Calculated properties

r2SCAN+D3(BJ)-ATM+SOC run on tetragonal calcium bismuth fluoride Ca2BiF(001) slab (space group P4/nmm), 8.8 Å thick finished: computed minimum direct band gap = 0.419 eV
HSE06 run on MgMn2F6 (space group R-3) finished: average volume per atom = 15.6 A^3/atom
HSE06 run on BaZrNb2O8 (space group P-3m1) finished: ΔEf = -3.03 eV/atom
r2SCAN run on cadmium bromide, Tl-for-Cd substitution in a sheet, 1 out of 12 finished: ionization potential = 6.38 eV
v2-sregTM run on Hf4SiP (space group P4/mcc) finished: DOS within ~0.4 eV of EF = 0.387 states/eV per atom
WC run on PdCu8, (100) film, about 12 Å thick ({110} on the underlying cubic axes), with Au for the outermost Cu finished: DOS within ~0.2 eV of EF = 0.279 states/eV per atom
optB86b-vdW run on CaPtSb (space group Pnma), Bi substituting for Sb, 1 in 8 finished: DOS within ~0.4 eV of EF = 0.392 states/eV per atom
r2SCAN run on triclinic tantalum copper germanide Ta5Cu4Ge4 (space group P-1), Zr-for-Ta substitution (11-fold site), 1 out of 10 finished: substitution energy E_sub = -1.02 eV
r2SCAN run on Ca2ScPt7P3 (space group I-4m2), neutral Sc-on-Pt antisite (site 2 of 4), 26-atom cell finished: mean radial displacement of the defect's first coordination shell (positive outward) = -0.066 Å, maximum host-atom displacement = 0.368 Å
rMGGAC run on A15 Nb3Ir, Pt-for-Ir substitution, 12.5% Pt-doped finished: DOS within ~0.4 eV of EF = 0.736 states/eV per atom
r2SCAN run on tetragonal zirconium zinc selenide Zr3Zn4Se (space group I4/mcm), In-for-Zn substitution, 1 out of 16 finished: DOS within ~0.4 eV of EF = 0.473 states/eV per atom
vdW-DF-cx run on orthorhombic tantalum molybdenum sulfide TaMoS4 (space group Pmma), 2D sheet, 3-layer finished: work function = 6.10 eV
SevenNet-0 (machine-learned potential) run on monoclinic intermetallic La3Ni7Cu2 (space group C2/m) finished: average volume per atom = 15.6 A^3/atom
MACE-MPA-0 (machine-learned potential) run on hexagonal intermetallic VIr3 (space group P6_3/mmc) finished: Hill-averaged shear modulus GH = 183.7 GPa, Young's modulus (Voigt–Reuss–Hill average) = 468.2 GPa, C11 = 658.4 GPa, C12 = 212.8 GPa, C13 = 206.4 GPa, C33 = 553.9 GPa
SevenNet-l3i5 (machine-learned potential) run on rhombohedral intermetallic TiCuNi4 (space group R3m) finished: ΔEf = -0.22 eV/atom
DD-RSH-CAM run on hexagonal Ga4SeS3 (space group P-6m2), Ge-for-Ga substitution (site 4 of 4), 1 out of 24 (remark: doubtful) finished: net μ_spin per cell = 1 Bohr magnetons